Computed values

Sc7Ge2Te2 in Imm2, No. 44 by r²SCAN => V/N 22.4 A^3/atom
Ba2SrCaSe4 (barium strontium calcium selenide) in P2/m, No. 10, (10-1)-oriented surface, outermost layer BaCaSe2, subsurface Se, from the bulk band edges by r2SCAN+rVV10 => E_vac − E_CBM 2.56 eV